DFT results

[r2SCAN meta-GGA] GaTe, sheet (remark: without LO-TO splitting): maximum zone-center phonon frequency (no LO-TO splitting) = 290 cm^-1
[DFT (PBE)] Hf2ZrTiN4 [#8], -1.5% biaxial strain in the (010) plane: average volume per atom = 11.0 Å³ per atom